Calculated properties

[harmonic transition-state theory on RPBE//rev-vdW-DF2] CH3C* → CH3* + C* on Ru(10-11): base-10 logarithm of the forward reaction rate constant in s⁻¹ at 200 °C = -0.9, base-10 logarithm of the forward reaction rate constant in s⁻¹ at 300 °C = 1.6, base-10 logarithm of the forward reaction rate constant in s⁻¹ at 400 °C = 3.3, log10 of the backward rate constant in site⁻¹ s⁻¹ at 300 °C and unit coverages = 2.1
[harmonic transition-state theory on RPBE//rev-vdW-DF2] reaction Mo(N(CH3)2)4* → Mo(N(CH3)2)3* + N(CH3)2* on Mo(110) precovered with 1.7 N(CH3)2 per nm², 1.75 nm² cell (remark: may be too fast, as any rise to the separated fragments isn't counted; the reactant is unbound in this method, so this means little): base-10 logarithm of the forward reaction rate constant in s⁻¹ at 200 °C = 13.0, base-10 logarithm of the forward reaction rate constant in s⁻¹ at 300 °C = 13.0, base-10 logarithm of the forward reaction rate constant in s⁻¹ at 400 °C = 13.0